DFT results

Hg2MgSe8Zn5 in P3m1 by PET-OMAD-S+D3(BJ) (machine-learned potential) (remark: without LO-TO splitting) -> ω_max(Γ) 329 1/cm